Calculated properties

| compound | system | functional | remark | ⁶⁷Zn quadrupole coupling constant (C_Q) [MHz] | EFG asymmetry parameter η |
|---|---|---|---|---|---|
| a-InGaZnO4 | Zn atom (bonded to 5 O; to 6 O without the defect; 2.32 Å from the defect) at an O vacancy holding one H (charge +1; as H on metal; the missing O was bonded to 2 In, 1 Ga and 1 Zn; nearest metals Ga at 2.0 Å, In at 2.3 Å, Zn at 2.3 Å, In at 2.4 Å and Zn at 3.3 Å) | r2SCAN | such values missed their lab check; a learned potential made the glass | 15.8 | 0.26 |